DFT results

crystal; symmetry; theory; ρλ along the worst axis [×10⁻¹⁶ Ω m²]
Fe1 Ta5 W4; P4/mmm; r²SCAN; 20.4
Ga1 Nb1 Pd1; I4mm; r²SCAN; 24.2
Sc1 Sn1 Zr3; P-1; r²SCAN; 39.6
Ho1 Mn1 Si1; Pnma; r²SCAN; 30.9
Sb2 Sc3 Zr1; P-4m2; r²SCAN; 50.5
Sr3Ge2Si2; C2/m; r²SCAN; 91.1
Ca4 In3 Pd1; P4/mmm; r²SCAN; 13.5
Al8 Ir2 Zn3; Cmmm; r²SCAN; 17.9
Mg3RhIr2Ga3; P-62m; r²SCAN; 20.7
Nb2 Ni3 Pt3; R32; r²SCAN; 18.9
In2 Sb3 Sn1; Cc; r2SCAN+rVV10; 90.2
Pd9 Sb3 Y2; C2/c; r²SCAN; 38.1
Sn8Bi; I4/mmm; r²SCAN; 8.72
CeCdTl; P63/mmc; r²SCAN; 51.4
CaNi5In7; Imm2; r²SCAN; 20.9
Pt6Zn5Ga; Immm; r²SCAN; 17.4